DFT results

[r2SCAN+rVV10] (benzene)(1,3-cyclohexadiene)ruthenium adsorbed on Si(100)-(2×1), with one Cl on each dimer atom, molecular adsorption, coverage 0.85 nm⁻² (remark: the gap nearly closes, so it's sensitive to the cell and method): surface deformation energy = 0.00 eV, adsorbate preparation energy = 0.01 eV, interaction energy of the deformed adsorbate and surface = -0.59 eV, nonlocal vdW term of the adsorption energy = -0.42 eV
[r2SCAN+rVV10] SiH2(NEt2)2 adsorbed on amorphous Al2O3 with 7.2 OH per nm², molecular adsorption, coverage 0.45 nm⁻² (remark: one small patch, and a learned potential made the glass; the surface is metastable, as it has a lower form): surface deformation energy = 0.90 eV, adsorbate preparation energy = 0.51 eV, interaction energy of the deformed adsorbate and surface = -2.72 eV, nonlocal vdW term of the adsorption energy = -0.67 eV
[r2SCAN+rVV10] H2O2 adsorbed on fluorinated β-Ga2O3(010), with 2.9 terminal F and 8.7 bridging F per nm², coverage 0.73 per nm², intact (remark: the surface is metastable, as it has a lower form; a bond of the surface opens): surface deformation energy = 1.17 eV, adsorbate preparation energy = 0.23 eV, interaction energy of the deformed adsorbate and surface = -3.01 eV, nonlocal vdW term of the adsorption energy = -0.18 eV, ΔZPE of adsorption = 0.06 eV, highest harmonic vibrational frequency of the adsorbate = 3446 1/cm
[r2SCAN+rVV10] tricarbonyl(1,3-cyclohexadiene)ruthenium adsorbed on bare TiN(100), molecular adsorption, coverage 0.86 nm⁻²: surface deformation energy = 1.06 eV, adsorbate preparation energy = 1.30 eV, interaction energy of the deformed adsorbate and surface = -3.97 eV, nonlocal vdW term of the adsorption energy = -0.74 eV